Calculations on cubic Ni4SnSiO8 (F-43m) (at 8 GPa) with SevenNet-l3i5 (machine-learned potential) (remark: without LO-TO splitting) yield a maximum zone-center phonon frequency (no LO-TO splitting) of 816 1/cm.
Calculations on Cr2MoVN4 (P3m1) (+0.8% biaxial strain in the (0001) plane) with r2SCAN (remark: without LO-TO splitting) yield a maximum zone-center phonon frequency (no LO-TO splitting) of 630 1/cm.